[r2SCAN] MgIn3 (space group Pm-3m), (110) surface, ending in half a plane of MgIn over 2 In: electron work function = 3.83 eV
[HSE06] Zr₃Sn₂Se₈ (space group C2/m, monoclinic), V_Se defect, 4i position, fractional coordinates 0.38, 0, 0.56 (remark: further charges may be stable): transition level ε(2+/+) measured from the VBM = 0.90 eV, transition level ε(2+/+) measured down from the CBM = 0.00 eV, transition level ε(+/0) measured from the VBM = 0.90 eV, transition level ε(+/0) measured down from the CBM = 0.00 eV
[HSE06] silver tetrafluoroborate (001) (space group Pnma, orthorhombic), top layer F, then F and Ag, from the bulk band edges: electron affinity (EA) = 3.58 eV
[r2SCAN with HSE06 band edges] rutile hafnium oxide (space group P4₂/mnm, tetragonal), V_O defect, at the defect's most favorable μ limit (remark: further charges may be stable): formation energy for EF in the middle of the band gap = 0.12 eV
[r2SCAN with HSE06 band edges] lithium scandate (space group I4₁/amd, tetragonal), Pr_Li defect (remark: 4f levels left out): transition level ε(-/2-) measured from the VBM = 5.38 eV, transition level ε(-/2-) measured down from the CBM = 0.37 eV, transition level ε(2-/3-) measured from the VBM = 5.58 eV, transition level ε(2-/3-) measured down from the CBM = 0.17 eV, transition level ε(3-/4-) measured from the VBM = 5.68 eV, transition level ε(3-/4-) measured down from the CBM = 0.07 eV
[r2SCAN with HSE06 band edges] Sr2Bi2O5 (space group P21/m), Sn on Bi's site, site 2e at 0.62 0.25 0.04: spectral width of the emission at T = 300 K (h⁺ capture, initial q = -1) = 0.46 eV
[r2SCAN+rVV10 with HSE06 band edges] tin(II) monofluorophosphate (space group P2₁/c, monoclinic), Cl_O defect, 4e site (0.24, 0.58, 0.98): transition level ε(+/-) measured from the VBM = 2.64 eV, transition level ε(+/-) measured down from the CBM = 1.81 eV
[r2SCAN] Zr₂VFe₃ (101̄1) (space group R3̄m, rhombohedral), top layer a half layer of Fe, then Zr: electron work function = 3.07 eV
[r2SCAN] Y₃Ir₂Ge₃ (010) (space group Cmcm, orthorhombic), top layer 2 Y, then 2 Ge: surface energy per unit area = 1.03 J m⁻²
[r2SCAN] rutile tin dioxide (101), top layer O, then Sn, from the bulk band edges: electron affinity (EA) = 6.00 eV; vs measured: SnO2 (P42/mnm): electron affinity 4.8 eV
[r2SCAN] Y2Fe3Si5 (space group P4/mnc), (110) surface, ending in half a plane of Y over Si: electron work function = 3.66 eV
[r2SCAN] Ag₂BeSiS₄ (112) (space group I4̄, tetragonal), top layer a half layer of S, then 2 S and Ag₂BeSi, from the bulk band edges: electron affinity (EA) = 3.87 eV